Task: estimate the r²SCAN shifted to the HSE06 gap result for pyrochlore Nd2Zr2O7 (remark: 4f levels left out).
Answer: zero-frequency electronic refractive index 2.03, high-frequency dielectric constant 4.11, n at 589 nm 2.06, V_d 40, absorption threshold for vertical transitions at α = 1 μm⁻¹ 5.80 eV and theoretical absorption edge offset above E_g 0.68 eV